Calculations on zircon-type EuCrO₄ with r²SCAN yield a rms displacement along one axis at 0 K (Eu) of 0.034 Å, a rms displacement along one axis at 0 K (Cr) of 0.038 Å and a rms displacement along one axis at 0 K (O) of 0.064 Å.
Calculations on holes in the valence band of ordered PbZr₀.₇₅Ti₀.₂₅O₃ (#8) with HSE06+SOC yield a highest power factor over relaxation time (300 K) of 12 ×10¹⁰ W/(m K² s), a highest power factor over relaxation time (600 K) of 37 ×10¹⁰ W/(m K² s) and a highest power factor over relaxation time (900 K) of 57 ×10¹⁰ W/(m K² s).
Calculations on GaRhF₆ (#148) (calculated at 300 K) with r²SCAN yield a lattice thermal conductivity within one 100 nm grain (a) of 9.7 W/(m K), a lattice thermal conductivity within one 100 nm grain (b) of 9.7 W/(m K) and a lattice thermal conductivity within one 100 nm grain (c) of 14 W/(m K).
Calculations on MgSiF₆ (#148) (calculated at 300 K) with r²SCAN yield a lattice thermal conductivity within one 100 nm grain (a) of 5.4 W/(m K), a lattice thermal conductivity within one 100 nm grain (b) of 5.4 W/(m K) and a lattice thermal conductivity within one 100 nm grain (c) of 6.9 W/(m K).